DFT results

At the r2SCAN+rVV10 level, the etch step (*Ge)(*GeCl)(*Si)SiCl + H(g) → Si-H-Ge, with the radical bridging the two atoms whose bond has parted (H• breaking the Si-Ge back bond, from the Si side) on Si0.5Ge0.5(100)-(2×1), with one Cl on each dimer atom (1.22 nm² cell) (remark: a structure isn't fully relaxed; its electronic state is in doubt; one random arrangement of the alloy) shows a Si-H distance of the newly formed bond in the product of 1.62 angstrom.
According to harmonic transition-state theory on optB88-vdW//rev-vdW-DF2, the reaction CH3OH* → CH3O* + H* on Ru(10-15) precovered with 5.9 C2H5 per nm² (1.35 nm² cell) (remark: the same calculation in rev-vdW-DF2 missed its lab check on clean surfaces' barriers; the layer has a lower arrangement that the search missed; the search may have missed a lower arrangement of the layer; any barrier to entering the layer is left out) has a log10 of the reactive sticking probability at 300 °C, assuming no blocking by the layer of -3.6.
At the DFT-r2SCAN level, Si dangling bond with mixed Ge/O/Si backbonding near the interface of a HfO2/SiO2 stack on Si0.5Ge0.5(001) pseudomorphic to Si (0.4 Å into the Si0.5Ge0.5 from interface 4, the lower (001) face of Si0.5Ge0.5 against SiO2, total charge 0, reaction: Si• + H2O → Si-OH + H) (remark: one path at one site in one model; the released atom ends up bonded, not free; more than one step, with one saddle converged; not checked against measurements) shows a forward reaction barrier of 1.38 eV and a backward barrier of 1.62 eV.
At the PBEsol on HSE06 geometries level, a B–Li defect pair (B(Mg)–Li(Mg)) in rock-salt magnesia (charge -1, spin 1/2, about Cs symmetry, nucleus: O with 1 B at 1.58 Å and 5 Mg at 2.08 to 2.36 Å, 1.58 Å from the atom with the most spin) shows a ¹⁷O Fermi contact term of -77.3 MHz, a ¹⁷O dipolar hyperfine coupling T (A∥ = a_iso + 2T) of -4.15 MHz, a ¹⁷O nuclear quadrupole coupling e²Qq/h of -4.41 MHz and a N↑ − N↓ in the atom's Voronoi cell of 0.038 electrons.
At the r2SCAN+rVV10 level, a single Rh atom adsorbed at a close-packed step of Au(100) (remark: this method missed its lab check on metal adatoms; functionals disagree on its spin; one such structure, met by chance) shows an adsorption energy from the isolated gas-phase atom, surface-incorporated or rearranged configuration of -4.527 eV.
At the DFT-r2SCAN level, a Ga atom (bonded to 5 O; 3.22 Å from the defect) at interstitial H (charge -1; as H on metal; nearest metals Ga at 1.8 Å, In at 1.9 Å, Ga at 2.2 Å, Ga at 3.2 Å and Ga at 3.3 Å) in amorphous InGaZnO_x (In/Ga/Zn molar ratio 1/4/1) (remark: not checked against measurements; a learned potential made the glass; usually not the lowest form at this charge; includes a lasting rearrangement of the glass; without the cell's charged background, about 0.2 eV higher per unit of positive charge; with the core hole its sign may differ) shows an initial-state chemical shift of the Ga 1s binding energy from its mean in the defect-free film of -0.18 eV and an initial-state gallium 1s core-electron binding energy minus that of the same atom without the defect of 0.04 eV.
At the DFT-HSE06 level, a Sc–O defect pair (Sc(Si)–O(i)) in 4H-silicon carbide [P6_3mc] (4H polytype, charge +1, spin 1, on the quasi-cubic site of Si, about C1 symmetry, nucleus: Si with 4 C at 1.85 to 1.88 Å, 3.76 Å from the atom with the most spin) (remark: the ground state is unsure) shows a N↑ − N↓ in the atom's Voronoi cell of -0.001 electrons, a Ns↑ − Ns↓ in the atom's PAW sphere of -0.003 electrons, a PAW-sphere p spin population of the atom of -0.005 electrons and a d-projected spin magnetization within the atom's PAW sphere of 0.007 electrons.
According to DFT-r2SCAN, near-interface Ge_In in an a-HfO2/a-In3GaZn2O8 stack (z = 0.7 Å into a-In3GaZn2O8 (z = 0 at interface 2), bonding neighbors: 6 O) (remark: one site in one model; shallow levels aren't counted) has a thermodynamically stable charge state for all Fermi levels in the gap of amorphous In3GaZn2O8 of 1 e.
According to DFT-HSE06, a N–Sc defect pair (N(O)–Sc(Hf)) in monoclinic hafnium dioxide [P2_1/c] (ground-state configuration in each charge state) (remark: the spin is unsure; the supercell may bias an open shell's anisotropy; not checked against measurements) has a thermodynamic transition level ε(+2/+1) relative to the valence band maximum at a hydrostatic volumetric strain of -1.5% of 1.670 eV, a thermodynamic transition level ε(+2/+1) relative to the valence band maximum at a hydrostatic volumetric strain of +1.5% of 1.682 eV, a CTL (+2/+1) referenced to the valence band edge, -2% in-plane biaxial strain on (001) of 1.715 eV, a CTL (+2/+1) referenced to the valence band edge, +2% in-plane biaxial strain on (001) of 1.706 eV, an ε(+2/+1) − E_VBM under [100] uniaxial stress at -1% strain of 1.666 eV and an ε(+2/+1) − E_VBM under [100] uniaxial stress at +1% strain of 1.664 eV.
At the ωB97M-V/C-PCM//B3LYP-D4 level, the aqueous cleavage of the Zn-O bond of Zn(OH)(H2O)2-OSn(OH)3 (a cluster model of an oxide of In, Ga, Zn or Sn, such as IGZO or ITO) by H2O2 (keeping its O-O bond) (microsolvated by 3 extra waters, 1 mol/L etchant, metal binds the entering ligand first) (remark: this method missed its lab check; includes the metal's uptake of water; the metal may hold too few waters; forms with a further bridge, which can be much lower, were left out) shows a ΔG of the reactant complex vs. separated reactants (25 °C) of -112.9 kJ mol⁻¹, a relative Gibbs energy of TS1 (Zn-O formation, 25 °C, separated reactants taken as zero) of -98.5 kJ mol⁻¹, a free energy of intermediate 1 (bond not yet cleaved, new ligand other than water bound to the metal) at 25 °C with respect to the separated reactants of -104.4 kJ mol⁻¹, a ΔG of the second intermediate vs. separated reactants (bond intact, new ligand other than H2O on the metal, 25 °C) of -101.6 kJ mol⁻¹, a G(TS3, Zn-O breaking) − ΣG(isolated reactants) at 25 °C of -73.3 kJ mol⁻¹ and a product-complex free energy at 25 °C, referenced to the free reactants of -73.7 kJ mol⁻¹.
According to DFT-HSE06, a Ga atom (bonded to 2 O at 1.78 to 1.95 Å and 2 N at 1.92 to 1.93 Å; 2.0 Å from the defect's centre; 0.7 Å into the GaN from the interface at the Ga face (0001) of GaN) at an N vacancy (charge -1; 1.3 Å into the GaN from the interface at the Ga face (0001) of GaN) in a stack of SiO2/GaN (polar faces) (remark: one small model of the interface; atoms move off their sites) has a ground-state Ga partial charge from intrinsic atomic orbitals of 0.99 e.
According to DFT-HSE06, a Sn–vacancy defect pair (Sn(Ga)–V(Ga)) in beta-gallia (charge 0, spin 1, on the Ga site with 4 O at a mean 1.84 Å and the Ga site with 4 O at a mean 1.84 Å, about C2h symmetry, nucleus: Ga with 4 O at 1.83 to 1.88 Å, 3.27 Å from the atom with the most spin, mean of 4 alike) has a ⁶⁹Ga nuclear quadrupole coupling eQV_zz/h of 15.1 MHz, an asymmetry parameter η of 0.48 and a N↑ − N↓ in the atom's Voronoi cell of -0.001 electrons.